KLiSO4 [P63] by r2SCAN → unit-cell parameter a 5.111 Å, c-axis lattice parameter 8.709 Å; vs experimental value: a = 5.13, c = 8.6 Å (II, 298 K)
ZrTi6Ge4 [No. 166] by r2SCAN → unit-cell parameter a 5.461 Å, c-axis lattice parameter 21.14 Å, mass density 6.104 g/cc, mean nearest-neighbour (NN) spacing 2.690 Å, min. internuclear distance 2.666 Å
hexagonal Ga2S3, lithium on the gallium site (site 1 of 2), site fraction 1/12 by r2SCAN → unit-cell parameter a 6.517 Å, c-axis lattice parameter 18.01 Å, ⟨d_NN⟩ (dopant site, 4-fold coordination) 2.508 Å, relative change in volume per atom 0.145 %
palmierite-type Ba3Nb2O8 [No. 166], germanium on the niobium site, site fraction 1/4 by r2SCAN → unit-cell parameter a 6.022 Å, c-axis lattice parameter 21.30 Å, ⟨d_NN⟩ (dopant site, 4-fold coordination) 1.760 Å, relative change in volume per atom -1.587 %